Simulation summary

Formula; Case; Theory; Remark; Bader charge of Si (ground state) [e]; Bader charge of Si (with the core hole, counting its charge) [e]
clean p(2×2)-reconstructed Si₀.₅Ge₀.₅(100) surface with asymmetric dimers; "surface Si atom (bonded to Si and 2 Ge, and to N of the adsorbate; 0.6 Å below the adsorbate-free surface's top heavy atom) beside intact adsorbed Hf(NMe2)4, at a coverage of 0.82/nm²"; r2SCAN on r2SCAN+rVV10 geometries; "one random arrangement of the alloy; a bond of the surface opens"; 0.61; -0.15